At the HSE06 hybrid DFT level, Bi₂SnS₄ [Pnma, orthorhombic] shows a calculated band gap of 1.08 eV. As measured, Bi2SnS4 (hexagonal) has a band gap of 0.54 eV.
According to r2SCAN meta-GGA, K₃PdF₆ [P2₁/c, monoclinic] has a mean Bader basin volume (K) of 19.5 Å³, a mean Bader basin volume (Pd) of 12.3 Å³ and a mean Bader basin volume (F) of 16.5 Å³.
At the r2SCAN meta-GGA level, MgCoAl₄ [Pmma, orthorhombic] shows a unscreened plasma energy of free electrons of 4.00 eV, a least unscreened plasma energy over polarisations of 3.25 eV, a lowest plasmon of 16.23 eV, a sunlight absorbed by an opaque piece of 40 %, a daylight through a 10 nm film of 12 % and a width of hyperbolic range of 0.00 eV.
At the r2SCAN meta-GGA level, ordered NiGe₀.₂₅Si₀.₇₅ [Pm, monoclinic] shows a nearest neighbours (Ni–Si) of 2.26 Å and a nearest neighbours (Ni–Ge) of 2.32 Å.
According to r2SCAN meta-GGA, Zr₄Al₂S [C2/m, monoclinic] has a permittivity at 633 nm (ε1) of 2.3 and a permittivity at 633 nm (ε2) of 19.
At the r2SCAN meta-GGA level, Y₄Ni₂InSi₄ [C2/m, monoclinic] shows a permittivity at 633 nm (ε1) of 4.8 and a permittivity at 633 nm (ε2) of 21.
According to r2SCAN meta-GGA, Mn₆CoRu₅ [Immm, orthorhombic] has a mean Bader charge (Mn) of 0.66 e, a mean Bader charge (Co) of -0.35 e and a mean Bader charge (Ru) of -0.72 e.
According to r2SCAN meta-GGA, Y₂Ru₁₂Si₇ [P-6, hexagonal] has an electrons per atom (filled shells, Y 4d) of 2.0, a band centre from the Fermi level (filled shells, Y 4d) of -2.51 eV, an electrons per atom (filled shells, Ru 4d) of 7.4, a band centre from the Fermi level (filled shells, Ru 4d) of -2.56 eV, an electrons per atom (filled shells, Si 3p) of 2.7 and a band centre from the Fermi level (filled shells, Si 3p) of -3.90 eV.